WMo2S6, sheet, +1.5% biaxial strain in its plane / Stillinger-Weber (force field) / strain energy E<sub>s</sub> 5.183 meV/atom / average in-plane stress (tensile positive) 1.928 N/m
Fe4NiGa2 [R-3m], +1.5% biaxial strain in the (0001) plane / PET-OMat-S (machine-learned potential) / strain energy E<sub>s</sub> 5.451 meV/atom / direction-averaged in-plane stress σ<sub>ip</sub> (positive for tension) 4.686 GPa
TaP (tantalum phosphide) [I4<sub>1</sub>md], +3% (100) biaxial strain, out-of-plane dimension fixed / MACE-MPA-0 (machine-learned potential) / strain energy E<sub>s</sub> 36.08 meV/atom / direction-averaged in-plane stress σ<sub>ip</sub> (positive for tension) 11.37 GPa
Li<sub>2</sub>CuSbS<sub>4</sub> [Pc], -2% (001) biaxial strain / CHGNet 0.3.0 (machine-learned potential) / strain energy E<sub>s</sub> 1.625 meV/atom / direction-averaged in-plane stress σ<sub>ip</sub> (positive for tension) -0.586 GPa
In<sub>2</sub>F<sub>3</sub> [C2/m], +1.5% (001) biaxial strain / r²SCAN / strain energy E<sub>s</sub> 1.153 meV/atom / direction-averaged in-plane stress σ<sub>ip</sub> (positive for tension) 0.925 GPa
ordered SnS<sub>1.5</sub>Se<sub>0.5</sub> [C2/m], +1% (001) biaxial strain / r2SCAN+D3(BJ) / strain energy E<sub>s</sub> 1.152 meV/atom / direction-averaged in-plane stress σ<sub>ip</sub> (positive for tension) 0.812 GPa
Ta<sub>3</sub>Pd<sub>2</sub> [I4/mmm], -3% (100) biaxial strain / EAM (force field) / strain energy E<sub>s</sub> 12.24 meV/atom / direction-averaged in-plane stress σ<sub>ip</sub> (positive for tension) -3.705 GPa
K2NiH4 [I4/mmm], +1.5% shear strain between [001] and [100] / PET-MAD-S 1.6 (machine-learned potential) / strain energy E<sub>s</sub> 0.070 meV/atom / shearing stress 0.111 GPa
In<sub>5</sub>GaP<sub>3</sub>Sb<sub>3</sub> [P3m1], [0001] axis strained by +2.4%, remaining dimensions unchanged / GGA-PBEsol / strain energy E<sub>s</sub> 5.163 meV/atom / uniaxial stress σ (positive in tension) 2.385 GPa
Hf<sub>2</sub>Zr<sub>2</sub>S<sub>7</sub>Se [P3m1], [0001] axis strained by +2%, remaining dimensions unchanged / MACE-MPA-0+D3(BJ) (machine-learned potential) / strain energy E<sub>s</sub> 1.133 meV/atom / uniaxial stress σ (positive in tension) 0.751 GPa
PtCoO<sub>2</sub> delafossite, under uniaxial strain of -2% in the [1-100] direction / MACE-MPA-0 (machine-learned potential) / strain energy E<sub>s</sub> 2.047 meV/atom / uniaxial stress σ (positive in tension) -3.155 GPa
CaSn2Te3 [P-3m1], -1% biaxial strain in the (0001) plane / PET-OMat-S (machine-learned potential) / strain energy E<sub>s</sub> 1.154 meV/atom / direction-averaged in-plane stress σ<sub>ip</sub> (positive for tension) -0.559 GPa
alpha-magnesium pyrovanadate, under uniaxial strain of -1% in the [010] direction / r²SCAN / strain energy E<sub>s</sub> 0.528 meV/atom / uniaxial stress σ (positive in tension) -1.441 GPa
Zr<sub>3</sub>InN [Pm-3m], [001] axis strained by -3%, remaining dimensions unchanged / AM05 (remark: doubtful) / strain energy E<sub>s</sub> 8.648 meV/atom
Mg<sub>4</sub>SiGeO<sub>8</sub> [F-43m], +1.5% (001) biaxial strain / r²SCAN / strain energy E<sub>s</sub> 4.340 meV/atom / direction-averaged in-plane stress σ<sub>ip</sub> (positive for tension) 4.939 GPa
rock-salt terbium monotelluride, +1% (110) biaxial strain / MACE-MPA-0 (machine-learned potential) / strain energy E<sub>s</sub> 1.603 meV/atom / direction-averaged in-plane stress σ<sub>ip</sub> (positive for tension) 0.858 GPa
TiHf2NbO8 [Cm], +1.2% uniaxial strain along [001] / SevenNet-l3i5 (machine-learned potential) / strain energy E<sub>s</sub> 1.165 meV/atom / uniaxial stress σ (positive in tension) 2.313 GPa
W<sub>7</sub>Co<sub>6</sub> [R-3m], +1.2% (10-10) biaxial strain / PET-OMAD-S (machine-learned potential) / strain energy E<sub>s</sub> 5.673 meV/atom / direction-averaged in-plane stress σ<sub>ip</sub> (positive for tension) 5.750 GPa
Ir<sub>3</sub>Si [I4/mcm], -1% (110) biaxial strain / r²SCAN / strain energy E<sub>s</sub> 5.223 meV/atom / direction-averaged in-plane stress σ<sub>ip</sub> (positive for tension) -6.102 GPa
Sc<sub>5</sub>CuSe<sub>6</sub>S<sub>2</sub> [R3m], +1% (0001) biaxial strain / r²SCAN / strain energy E<sub>s</sub> 1.495 meV/atom / direction-averaged in-plane stress σ<sub>ip</sub> (positive for tension) 1.056 GPa
LiF<sub>2</sub>H [R-3m], +4.5% (11-20) biaxial strain / GGA-PBEsol / strain energy E<sub>s</sub> 14.51 meV/atom / direction-averaged in-plane stress σ<sub>ip</sub> (positive for tension) 5.723 GPa
RuAg2O2F4 [C2/m], -2% biaxial strain in the (010) plane / r²SCAN / strain energy E<sub>s</sub> 1.364 meV/atom / direction-averaged in-plane stress σ<sub>ip</sub> (positive for tension) -0.477 GPa
Ba<sub>2</sub>GeSe<sub>4</sub> [P2<sub>1</sub>/m], +3% (100) biaxial strain / PET-OMAD-S (machine-learned potential) / strain energy E<sub>s</sub> 6.233 meV/atom / direction-averaged in-plane stress σ<sub>ip</sub> (positive for tension) 1.101 GPa
ScTaO<sub>4</sub> (scandium tantalate) [P2<sub>1</sub>], [100], [010] shear strain component = +3% / CHGNet 0.3.0 (machine-learned potential) / strain energy E<sub>s</sub> 2.960 meV/atom / shearing stress 2.771 GPa